First-principles data

Formula & Symmetry & System & Theory & Average nearest-neighbor distance [angstrom] & Slab thickness d between the centres of the outermost atoms [angstrom] & Smallest interatomic separation [angstrom] \\
\hline
FrRhF$_{6}$ (11-20) surface & R-3 & 4.0 Å slab & DFT (r2SCAN) & 2.025 & 2.979 & 1.852 \\
Ba$_{2}$MgBi$_{2}$ (110) surface & Cmc2$_{1}$ & 4.8 Å slab & hybrid DFT (HSE06) & 3.082 & 4.247 & 2.845 \\
Hf2S & P63/mmc & (11-20) surface, 6.7 Å film & DFT (r2SCAN) & 2.573 & 5.396 & 2.543 \\
CaNi2Ga2 & I4/mmm & (100) surface, 6.1 Å film & DFT (r2SCAN) & 2.489 & 4.056 & 2.304 \\
TaIrGe (110) surface & F-43m & 10.5 Å slab & DFT (r2SCAN) & 2.531 & 8.612 & 2.479 \\
ZrTa$_{8}$Nb$_{2}$ (001) surface & C2/m & 21.4 Å slab & DFT (r2SCAN) & 2.805 & 20.45 & 2.700 \\
AuSn$_{3}$Sb (001) surface & P2$_{1}$/c & 17.8 Å slab & DFT (r2SCAN) & 2.787 & 15.85 & 2.673 \\
MgZrPtPd & F-43m & (110) surface, 11.4 Å film & DFT (r2SCAN) & 2.736 & 9.461 & 2.657 \\
Mg$_{4}$Au$_{3}$In (10-10) surface & R-3m & 6.8 Å slab & DFT (r2SCAN) & 2.732 & 6.085 & 2.644 \\
Ba$_{3}$ZnN$_{2}$O (110) surface & P4/mmm & 14.4 Å slab & hybrid DFT (HSE06) & 2.265 & 11.65 & 1.827 \\
Hf$_{4}$InC$_{2}$Sb (11-20) surface & P-6m2 & 6.7 Å slab & DFT (r2SCAN) & 2.369 & 5.845 & 2.140 \\
MnPdTe$_{4}$ (010) surface & C2/m & 6.0 Å slab & DFT-PBEsol & 2.613 & 4.003 & 2.564 \\
Ca2BeN2 & I4/mmm & (100) surface, 3.5 Å film & DFT (r2SCAN) & 1.805 & 2.479 & 1.533 \\
CsCl-type uranium arsenide (110) surface & - & 9.8 Å slab & DFT-PBEsol & 2.930 & 7.541 & 2.869 \\
InAl$_{3}$Sb$_{4}$ (010) surface & Cm & 8.9 Å slab & hybrid DFT (HSE06) & 2.677 & 7.464 & 2.640 \\
BaPtZn (11-20) surface & P6$_{3}$/mmc & 4.4 Å slab & DFT (r2SCAN) & 2.700 & 3.081 & 2.461 \\